Simulation summary

DFT-r2SCAN predicts that As_N in MAX-phase Zr2InN (on 1 of 8 sublattice sites) has a lattice constant a of 3.353 Å, a lattice constant c of 14.92 Å, a mean distance from the doped site to its 6 nearest neighbours of 2.505 Å and a change in volume per atom of 3.897 %.